Computed values

Compound & Case & Theory & Largest chlorine–tungsten–chlorine bond angle [°] \\
\hline
gaseous W(vinyl)Cl5⁻ & doublet, anion of: pentachloro(vinyl)tungsten & ωB97X-D3(BJ) & 176 \\
gaseous W(vinyl)Cl5 & name: pentachloro(vinyl)tungsten & ωB97X-D3(BJ) & 176 \\